DFT results

| crystal | symmetry | case | functional | remark | result |
|---|---|---|---|---|---|
| BaPt₂In | P6₃/mmc | - | r²SCAN | doubtful | D(E) averaged from about 0.4 eV below to about 0.4 eV above EF 0.364 states/eV per atom |
| ScIrCoGa | F4̄3m | - | r²SCAN | - | D(E) averaged from about 0.4 eV below to about 0.4 eV above EF 0.320 states/eV per atom |
| VNi₁₂Ga₃ | P4/mmm | Zn-for-Ni substitution (site 2 of 5), Zn doping level: 4.17% | r²SCAN | - | D(E) averaged from about 0.4 eV below to about 0.4 eV above EF 0.664 states/eV per atom; spin polarization near the Fermi level -18.42 %; net spin magnetic moment per cell 1.726 μ_B; maximum spin magnetic moment on a single atom 0.161 μ_B |
| V3Ni5 | Pbam | Zr substituting for V (next to 8 Ni and 4 V), 1 in 12 | r²SCAN+rVV10 | - | D(E) averaged from about 0.4 eV below to about 0.4 eV above EF 1.004 states/eV per atom |
| HfMoN | P4/nmm | - | r²SCAN | - | D(E) averaged from about 0.4 eV below to about 0.4 eV above EF 0.385 states/eV per atom; VRH shear modulus G 158.5 GPa; polycrystalline Young's modulus (Hill) 397.2 GPa; single-crystal elastic constant C11 517.5 GPa; single-crystal elastic constant C12 138.6 GPa; single-crystal elastic constant C13 156.6 GPa |
| ordered Zr₀.₅Ti₀.₅Te₂ | P2/m | Sn-for-Te substitution (next to 1 Ti and 2 Zr), 1 of 16 replaced | optPBE-vdW | - | D(E) averaged from about 0.4 eV below to about 0.4 eV above EF 0.571 states/eV per atom |
| HfPdZn₂ | F4̄3m | neutral Zn-site vacancy (next to 4 Pd and 4 Zn), calculated in a cell of 32 atoms | HSE | - | D(E) averaged from about 0.4 eV below to about 0.4 eV above EF 0.332 states/eV per atom |
| Ti₄MnRh₃ | P4/mmm | Ir-for-Rh substitution (next to 1 Mn, 5 Rh and 8 Ti), 1 of 12 replaced | MS1 | doubtful: the cells may differ in a second way, such as a distortion that only some of them made, so their differences needn't come from the stated change | D(E) averaged from about 0.4 eV below to about 0.4 eV above EF 0.711 states/eV per atom |
| V₄CP₂N | P3̄m1 | O-for-N substitution, 1 of 4 replaced | HSE | - | D(E) averaged from about 0.4 eV below to about 0.4 eV above EF 0.328 states/eV per atom |
| Pd₅Ag₂ | C2/c | Pb-for-Ag substitution, Pb doping level: 25% | v2-sregTM | - | D(E) averaged from about 0.4 eV below to about 0.4 eV above EF 1.014 states/eV per atom |
| HfTiN | P3m1 | O-for-N substitution, 1 of 9 replaced | r²SCAN | - | D(E) averaged from about 0.4 eV below to about 0.4 eV above EF 0.663 states/eV per atom |
| Ti₂Ir₆B | Fm3̄m | neutral B-site vacancy, calculated in a cell of 36 atoms | OFR2 | - | D(E) averaged from about 0.4 eV below to about 0.4 eV above EF 0.358 states/eV per atom |
| Nb3Rh | Pm-3n | Au substituting for Rh, 12.5% Au | GGA-PBEsol | - | D(E) averaged from about 0.4 eV below to about 0.4 eV above EF 0.958 states/eV per atom |
| Nb₃Te₄ | P6₃/m | Zr-for-Nb substitution, 1 of 12 replaced | r²SCAN | - | D(E) averaged from about 0.4 eV below to about 0.4 eV above EF 0.401 states/eV per atom |
| SrScPd₂Al | I4̄m2 | - | HSE | - | D(E) averaged from about 0.4 eV below to about 0.4 eV above EF 0.547 states/eV per atom |
| Hf3N | R-3c | Zr substituting for Hf, 1 in 24 | r²SCAN+SOC | - | D(E) averaged from about 0.4 eV below to about 0.4 eV above EF 0.601 states/eV per atom |